Q: What does PET-OMAD, anharmonic (SCPH), on a structure that the potential relaxed and DFT didn't give for BaZrN2 (space group P4/nmm) (temperature: 300)?
A: The static ω_min in the supercell (SCPH, ML potential, T = 300 K) is 43 cm^-1, the static frequency of the softest cell-doubling mode at room temperature (SCPH, machine-learned potential) is 43 cm^-1, the SCPH anharmonicity parameter σ at room temperature with quantum nuclear motion, using a machine-learning interatomic potential is 0.20, the vibrational free energy F_vib at room temperature (SCPH, ML potential) is 12.0 meV atom⁻¹, the lowest temperature of dynamical stability from SCPH with an MLIP is 0.0 K and the anharmonicity measure σ^A at room temperature without zero-point motion (SCPH, machine-learned potential) is 0.19.

Task: estimate the PET-MAD, anharmonic (SCPH), on a structure that the potential relaxed and DFT didn't result for Ag2CdSiO4 (space group I-4) (temperature: 300).
Answer: static ω_min in the supercell (SCPH, ML potential, T = 300 K) -67 cm^-1, static frequency of the softest cell-doubling mode at room temperature (SCPH, machine-learned potential) -67 cm^-1, static-limit frequency of the softest q = 0 optical phonon (if polar) at room temperature from SCPH with a machine-learned force field 45 cm^-1, SCPH anharmonicity parameter σ at room temperature with quantum nuclear motion, using a machine-learning interatomic potential 0.33 and anharmonicity measure σ^A at room temperature without zero-point motion (SCPH, machine-learned potential) 0.37

Task: estimate the PET-OMAD, anharmonic (SCPH), on a structure that the potential relaxed and DFT didn't result for Cu8In4Al4Te15S (space group P1) (temperature: 300).
Answer: static ω_min in the supercell (SCPH, ML potential, T = 300 K) 27 cm^-1, static frequency of the softest cell-doubling mode at room temperature (SCPH, machine-learned potential) 27 cm^-1, static-limit frequency of the softest q = 0 optical phonon (if polar) at room temperature from SCPH with a machine-learned force field 38 cm^-1, SCPH anharmonicity parameter σ at room temperature with quantum nuclear motion, using a machine-learning interatomic potential 0.28, vibrational free energy F_vib at room temperature (SCPH, ML potential) -44.1 meV atom⁻¹ and lowest temperature of dynamical stability from SCPH with an MLIP 0.0 K